Simulation summary

| compound | symmetry | case | functional | result |
|---|---|---|---|---|
| Cd3ZnSe4 | R3m | pressure: 3 GPa | HSE06 hybrid DFT | theoretical smallest direct gap 1.672 eV |
| PbBrI | R-3m | (0001)-plane biaxial strain: -1% | HSE06+D3 | theoretical smallest direct gap 2.945 eV; energy relative to the unstrained cell 0.756 meV/atom; mean in-plane stress, positive in tension -0.296 GPa |